DFT results

At the RPBE at r2SCAN's lattice level, the Si self-interstitial (Si_i) in β-silicon carbide (3C polytype, charge +3, Td symmetry, atom: the defect's Si, with 4 C and 6 Si as neighbours) shows an Einstein wavenumber ν̃_E in the stiffest direction with the remaining atoms held fixed of 546 cm⁻¹. According to RPBE at r2SCAN's lattice, P incorporated on the O sublattice (P_O) in beta-gallium oxide (charge -1, at a 3-fold site of O, Cs symmetry, atom: the defect's P, with 5 Ga as neighbours) has an Einstein wavenumber ν̃_E in the stiffest direction with the remaining atoms held fixed of 467 cm⁻¹. According to r2SCAN meta-GGA, the complex formed by interstitial H and Mg incorporated on the Al sublattice (H_i–Mg_Al) in rhombohedral lanthanum aluminate [R-3c] (charge -2, C1 symmetry, atom: the defect's H, with 2 La, 4 O and 1 Mg as neighbours) (remark: may depend on the cell's size and k-points) has an Einstein wavenumber ν̃_E in the stiffest direction with the remaining atoms held fixed of 1839 cm⁻¹, a middle principal Einstein frequency of the atom with the rest of the lattice held fixed of 1135 cm⁻¹ and a lowest principal Einstein frequency of the atom with the rest of the lattice held fixed of 1075 cm⁻¹. According to r2SCAN meta-GGA, S on C's site next to S on C's site in C [Fd-3m] (charge +2, C3v symmetry, atom: the defect's S with the longer distance to its nearest C, with 3 C and 1 S as neighbours) has an Einstein wavenumber ν̃_E in the stiffest direction with the remaining atoms held fixed of 653 cm⁻¹, a middle principal Einstein frequency of the atom with the rest of the lattice held fixed of 646 cm⁻¹ and a lowest principal Einstein frequency of the atom with the rest of the lattice held fixed of 545 cm⁻¹. At the r2SCAN meta-GGA level, the complex formed by interstitial H and Sc incorporated on the Hf sublattice (H_i–Sc_Hf) in polar orthorhombic hafnium oxide [Pca21] (charge 0, C1 symmetry, atom: the defect's H, with 1 O, 1 Sc and 1 Hf as neighbours) shows an Einstein wavenumber ν̃_E in the stiffest direction with the remaining atoms held fixed of 3520 cm⁻¹, a middle principal Einstein frequency of the atom with the rest of the lattice held fixed of 864 cm⁻¹ and a lowest principal Einstein frequency of the atom with the rest of the lattice held fixed of 751 cm⁻¹. According to r2SCAN meta-GGA, the complex formed by Si incorporated on the Zr sublattice and Ga incorporated on the Zr sublattice (Si_Zr–Ga_Zr) in m-zirconia (charge -1, C1 symmetry, atom: the defect's Si, with 4 O as neighbours) has an Einstein wavenumber ν̃_E in the stiffest direction with the remaining atoms held fixed of 659 cm⁻¹, a middle principal Einstein frequency of the atom with the rest of the lattice held fixed of 626 cm⁻¹ and a lowest principal Einstein frequency of the atom with the rest of the lattice held fixed of 532 cm⁻¹. According to HSE06 at r2SCAN's lattice, the complex formed by N incorporated on the O sublattice and Ag incorporated on the Zn sublattice (N_O–Ag_Zn) in ZnO (zinc oxide) (charge 0, C1 symmetry, atom: the defect's N, with 3 Zn and 1 Ag as neighbours) has a highest local vibrational mode (LVM) frequency with only this atom allowed to move (72-site supercell, single-k-point sampling) of 508 cm⁻¹. According to HSE06 at r2SCAN's lattice, the complex formed by a vacant Ga site and F incorporated on the N sublattice (Va_Ga–F_N) in GaN (gallium nitride) (charge +1, Cs symmetry, atom: the defect's F, with 3 Ga as neighbours) (remark: the ground state's spin is unsure) has an Einstein wavenumber ν̃_E in the stiffest direction with the remaining atoms held fixed of 288 cm⁻¹. According to r2SCAN meta-GGA, interstitial H next to interstitial O in cubic Y2O3 [Ia-3] (charge +1, C1 symmetry, atom: the defect's H, with 1 O and 3 Y as neighbours) (remark: the structure may be metastable in r2SCAN) has an Einstein wavenumber ν̃_E in the stiffest direction with the remaining atoms held fixed of 3219 cm⁻¹, a middle principal Einstein frequency of the atom with the rest of the lattice held fixed of 945 cm⁻¹ and a lowest principal Einstein frequency of the atom with the rest of the lattice held fixed of 814 cm⁻¹. At the r2SCAN meta-GGA level, the complex formed by a vacant Cd site and F incorporated on the Te sublattice (Va_Cd–F_Te) in CdTe (cadmium telluride) (charge -1, Cs symmetry, atom: the defect's F, with 2 Cd as neighbours) shows an Einstein wavenumber ν̃_E in the stiffest direction with the remaining atoms held fixed of 336 cm⁻¹, a middle principal Einstein frequency of the atom with the rest of the lattice held fixed of 164 cm⁻¹ and a lowest principal Einstein frequency of the atom with the rest of the lattice held fixed of 116 cm⁻¹.